When orthorhombic CaNb2O4 (Pbcm, #57) is calculated with r2SCAN+SOC, the energy separation of the spin-split valence bands is 0.00 meV, the VB spin-splitting coefficient α is 0.00 eV Å, the conduction-band spin splitting is 0.00 meV and the spin-splitting coefficient α_CB is 0.00 eV Å.

When tetragonal Ta4Nb3Cr (P4/mmm, #123) is calculated with DFT-r2SCAN, the Ta-5d N(E_F) per eV per Ta atom is 0.91, the Nb-4d N(E_F) per eV per Nb atom is 1.07 and the Cr-3d N(E_F) per eV per Cr atom is 1.20.

We ran r2SCAN+rVV10 on monoclinic KNa4SnSb3 (P21/c, #14) and found that its E_form is -0.51 eV atom⁻¹.

When K3Ce2NpSe6 (C2/m) is calculated with r2SCAN+rVV10 shifted to the HSE06 gap, the refractive index at 589 nm normal to the ab plane is 2.16, the refractive index n_a at 589 nm is 2.45 and the index of refraction for b-polarized light (589 nm) is 2.45.

We ran DFT-r2SCAN on rhombohedral CaSc3Al8 (R3m, #160) and found that its color coordinate L* is 83, its CIELAB a* is -3, its CIELAB b* (+ yellow, − blue) is 7 and its C* is 7.

We ran DFT-r2SCAN on cubic PdCu2Au (Fm-3m, #225) and found that its density of electronic states at ε_F is 0.28 per eV per atom.

We ran DFT-r2SCAN on tetragonal Zr5Ga2Sn (I4/mcm, #140) and found that its ρ × λ (worst axis) is 29.6 ×10⁻¹⁶ Ω m² and its spin polarization P of the electric current is 50 %.

We ran DFT-r2SCAN on cubic Rh3Sn7 (Im-3m, #229) (remark: metallic, and in good metals electrons carry most of the heat) and found that its K/G is 2.24, its longitudinal wave velocity is 4.41 km/s, its shear sound velocity is 2.34 km/s, its mean sound velocity v_m is 2.61 km/s, its Debye temperature (Θ_D) is 282 K and its theoretical minimum κ_L is 0.67 W/(m·K).

When orthorhombic Y11In9Ga4 (Cmmm, #65) is calculated with DFT-r2SCAN, the first-neighbor distance r(In–Ga) is 2.87 Å, the first-neighbor distance r(Y–Ga) is 2.97 Å and the first-neighbor distance r(Y–In) is 3.23 Å.

When orthorhombic Ni2Pd6Zn (Fmmm, #69) is calculated with DFT-r2SCAN, the V/N is 13.8 Å^3/atom.

We ran DFT-r2SCAN on monoclinic Zr5O2N (C2/c, #15) and found that its absorption cross section per particle volume (C_abs/V) for a small sphere immersed in water, 400 to 700 nm is 16 μm²/μm³ and its absorption cross section per particle volume (C_abs/V) for a small sphere immersed in water, 700 to 1350 nm is 5.3 μm²/μm³.

We ran r2SCAN+rVV10 on tetragonal SrSn2Sb (P4/mmm, #123) and found that its interband contribution to ε_2 at 3 eV is 7.0 and its interband contribution to ε_2 at 5 eV is 5.1.